Computed values

tetragonal Tl$_{2}$HgSiSe$_{4}$ [I$\bar{4}$2m, No. 121] by r2SCAN + spin-orbit coupling (remark: The undoped crystal's own electrons and holes change the coefficient by 10 μV/K or more up to 10¹⁸ per cm³ at 900 K, and the second set's often at heavier doping and lower temperature too. Those values hang on the gap, and on giving electrons and holes the same relaxation time. r2SCAN usually makes a gap too narrow. HSE06 gives these bands a gap of 1.10 eV) => undoped Seebeck coefficient with scattering by density of states (600 K) -482 μV/K, undoped Seebeck coefficient with scattering by density of states (900 K) -372 μV/K
stannite-type Cu$_{2}$CdSnS$_{4}$ by DFT (r2SCAN) => rms displacement along one axis at 0 K (Cu) 0.055 Å, rms displacement along one axis at 0 K (Cd) 0.045 Å, rms displacement along one axis at 0 K (Sn) 0.038 Å, rms displacement along one axis at 0 K (S) 0.051 Å
orthorhombic RbBaPS$_{4}$ [Pnma, No. 62] by r2SCAN+rVV10 => vibrational free energy (50 K) 38 meV/atom, vibrational free energy (100 K) 33 meV/atom, vibrational free energy (200 K) 11 meV/atom, vibrational free energy (298 K) -20 meV/atom, vibrational free energy (600 K) -157 meV/atom, vibrational free energy (1000 K) -397 meV/atom
RbVBr3 [P63/mmc] by r2SCAN+U+rVV10 => net moment 0.00 μB/atom
kesterite Cu$_{2}$ZnSnSe$_{4}$ by r2SCAN + spin-orbit coupling (remark: The undoped crystal's own electrons and holes change the coefficient by 10 μV/K or more up to 10¹⁹ per cm³ at 300 K, up to 10²⁰ at 600 K and up to 10²⁰ at 900 K, and the second set's often at heavier doping and lower temperature too. Those values, of which some even have their sign reversed, hang on the gap, and on giving electrons and holes the same relaxation time. r2SCAN usually makes a gap too narrow. HSE06 gives these bands a gap of 0.75 eV) => undoped Seebeck coefficient with scattering by density of states (300 K) -53 μV/K, undoped Seebeck coefficient with scattering by density of states (600 K) -26 μV/K, undoped Seebeck coefficient with scattering by density of states (900 K) -17 μV/K
orthorhombic NiFeO(PO$_{4}$) [Pnma, No. 62], 600 K by r2SCAN+U => median free path (heat carriers) 15 nm, median speed (heat carriers) 3.4 km/s, median lifetime (heat carriers) 3.8 ps
monazite-type CeAsO$_{4}$ by r2SCAN+U => highest phonon frequency 914 cm-1, highest longitudinal phonon frequency at gamma 905 cm-1, mean phonon frequency 371 cm-1, Debye temperature of the mean phonon frequency 712 K, widest phonon gap 267 cm-1, zero point energy 69.0 meV/atom
Al5Sb3Te3 [Pmm2] by r2SCAN and r2SCAN+rVV10 => refractive indices for light polarised (along a) 2.914, refractive indices for light polarised (along b) 2.919, refractive indices for light polarised (along c) 2.908
trigonal AlSiAsS [P3m1, No. 156], 600 K by r2SCAN+rVV10 => cubic forces at classical thermal displacements percent of harmonic 22, four phonon percent of heat carrying phonons scattering 14, tunnelling percent of conductivity 0.00
HfPtSn [F-43m] by DFT (r2SCAN) => strongest infrared line 171 cm-1, strongest infrared line's intensity 238 km/mol, total infrared intensity 404 km/mol, highest polar longitudinal frequency 187 cm-1
ZnS [P3m1], holes by HSE06 + spin-orbit coupling => Seebeck coefficient at 300 K (doping 1e+21 per cm³) 62 μV/K
orthorhombic intermetallic SrMg$_{2}$Au [Cmcm, No. 63] by PBEsol + spin-orbit coupling => highest phonon energy 30 meV
monoclinic calcium manganese oxide Ca$_{2}$Mn$_{3}$O$_{8}$ [C2/m, No. 12] by r2SCAN+U => isochoric specific heat at 298 K 0.630 J/(g K)
orthorhombic AgCu$_{2}$PS$_{4}$ [Pmn2$_{1}$, No. 31], S(2p3/2) photoemission peak by hybrid DFT (HSE06) => binding energy from the valence band top 161.60 eV
orthorhombic LaPS [Pnma, No. 62] by hybrid DFT (HSE06) => electronic permittivity 8.67, refractive index 2.94, birefringence 0.212, reflectance below the gap 0.243, electronic polarisability 12.0 Å³ per formula unit
triclinic ZnAl$_{2}$TeSe$_{3}$ [P1, No. 1] by r2SCAN+rVV10 and r2SCAN (remark: signs depend on the cell's orientation) => piezoelectric strain coefficient (d21) -0.1 pC/N, piezoelectric strain coefficient (d22) -0.1 pC/N, piezoelectric strain coefficient (d23) 0.1 pC/N, piezoelectric strain coefficient (d24) 0.2 pC/N, piezoelectric strain coefficient (d25) 2.4 pC/N, piezoelectric strain coefficient (d26) -0.2 pC/N